Calculated properties

| Crystal | Space group | Functional | Gd 5d contribution to N(E_F) in states per eV per Gd atom | Gd 4f contribution to N(E_F) in states per eV per Gd atom | Sb 5s contribution to N(E_F) in states per eV per Sb atom | Sb 5p contribution to N(E_F) in states per eV per Sb atom | I 5p contribution to N(E_F) in states per eV per I atom |
|---|---|---|---|---|---|---|---|
| trigonal Gd2SbI2 | P-3m1 | r2SCAN+rVV10 | 0.65 | 0.11 | 0.001 | 0.056 | 0.047 |